Computed values

Q: What does r2SCAN, with independent particles give for RuGaAl in I4mm?
A: The k (film, λ = 365 nm) is 2.51 and the 365 nm refractive index (RI) of the film is 3.77.

Q: What does r²SCAN give for the (331) surface of Hf3TiNi2 in Fd-3m (no spin)?
A: The E_surf is 2.19 J m-2.